GFN1-xTB (tight binding) predicts that ZrGeSi₄N₈ (#6) (remark: doubtful) has a CBM effective mass of 3.62 m_0.
PBEsol gives Sr₂ZrPbO₆ (#225) a CBM effective mass of 0.38 m_0.
r²SCAN gives Cd₅ZnS₆ (#8) a CBM effective mass of 0.16 m_0.
PBEsol gives MgZnGa₄O₈ (#216) a CBM effective mass of 0.25 m_0.